| compound | case | method | remark | energy of the transition state relative to the neutral passivated site alone and an electron at the conduction edge of 4H-SiC [eV] |
|---|---|---|---|---|
| a Si dangling bond (backed by three C) near the interface of SiO2 on the polar faces of 4H-SiC | 0.8 Å into the 4H-SiC from interface 1, the Si face, (0001), of 4H-SiC against SiO2, total charge -1, reaction: Si-H → bare Si + H in a nearby bond | HISS | one path at one site in one model; more than one step, with one saddle converged; the same calculation in HSE06 missed its lab check | 3.94 |